Simulation summary

| compound | case | theory | remark | ¹¹⁵In Fermi contact hyperfine coupling [MHz] | A_min(¹¹⁵In) (hyperfine principal value of smallest magnitude) [MHz] | principal hyperfine parameter Aii of ¹¹⁵In (second largest in magnitude) [MHz] | ¹¹⁵In HFCC (largest-magnitude principal component) [MHz] |
|---|---|---|---|---|---|---|---|
| a-InGaZnO (In:Ga:Zn = 2:1:1) | In atom (neighbours O at 2.02, 2.11, 2.17, 2.17 and 2.39 Å; nearest metal In at 3.14 Å; 4.36 Å from the defect) at an O vacancy holding one H (charge 0; as H on metal; the missing O was bonded to 3 In and 1 Zn; nearest metals Ga at 1.7 Å, In at 1.8 Å, In at 2.3 Å, Zn at 2.9 Å and In at 3.6 Å) | r²SCAN | not checked against measurements; a learned potential made the glass; this method's Ga and In couplings were 30 to 70% too small in two measured radicals; the isotropic part lacks core polarization; this form is never the stable one in HSE06 | 130 | 127 | 128 | 134 |